Computed values

With r²SCAN+rVV10, we obtain for an unsupported 8-cation-layer HfO₂ (100) slab cleaved from the tetragonal P42/nmc phase (HF adsorbed on both surfaces at 3 per 37 Å² each, indexed to lattice parameters 3.6, 3.6 and 5.2 Å) (remark: not checked against measurements; it may have no barrier to the lower form; only metastable) a CN_eff (cation layer 1 from the surface, two-face average) of 6.6, a CN_eff (cation layer 2 from the surface, two-face average) of 6.9, a CN_eff (cation layer 3 from the surface, two-face average) of 6.6 and a CN_eff (cation layer 4 from the surface, two-face average) of 6.8.
With r²SCAN+rVV10, we obtain for an unsupported 6-cation-layer Hf₀.₅Zr₀.₅O₂ (001) slab cleaved from the tetragonal P42/nmc phase (indices based on a 3.6 × 3.6 × 5.2 Å unit cell, alternating Hf/Zr layers, 2 extra O (peroxo) per 26 Å² on each side) (remark: not checked against measurements) a CN_eff (cation layer 1 from the surface, two-face average) of 6.5, a CN_eff (cation layer 2 from the surface, two-face average) of 6.2 and a CN_eff (cation layer 3 from the surface, two-face average) of 6.5.
With r²SCAN+rVV10, we obtain for an unsupported (111) nanosheet comprising 4 cationic layers of m-ZrO₂ (P21/c) (before adsorption) (remark: not checked against measurements) a CN_eff (cation layer 1 from the surface, two-face average) of 5.5 and a CN_eff (cation layer 2 from the surface, two-face average) of 6.7.